Simulation summary

1. YNiAl4Sn2 in R-3m: LDA (remark: doubtful: it includes the strain energy of another functional's geometry) formation energy -0.39 eV per atom